Computed values

| Crystal | Symmetry | Method | Shear modulus [GPa] | Young's modulus [GPa] |
|---|---|---|---|---|
| hexagonal Gd2CTe | P63/mmc, hexagonal | r2SCAN | 54.8 | 136 |